MgPSe3 (space group R-3)
functional: DFT-LDA
formation energy: -0.62 eV/atom

Pb2CdZnSe4 (space group Pm)
functional: HSE06 hybrid DFT
formation energy: -0.61 eV/atom

HfTa2TiO8 (space group P2/m)
functional: r2SCAN meta-GGA
formation energy: -3.25 eV/atom

ZrNi3Ge2Si2 (space group Pm)
functional: MACE-MPA-0 (machine-learned potential)
formation energy: -0.38 eV/atom